[DD-RSH-CAM] ZrSiO4 (space group I41/amd), Ba on Zr's site: shortest Ba–O bond length, q = 0 = 2.40 Å, distance of the Ba atom from the lattice site, charge 0 = 0.07 Å, shortest Ba–O bond length, q = -1 = 2.40 Å, distance of the Ba atom from the lattice site, charge -1 = 0.07 Å, shortest Ba–O bond length, q = -2 = 2.41 Å, distance of the Ba atom from the lattice site, charge -2 = 0.00 Å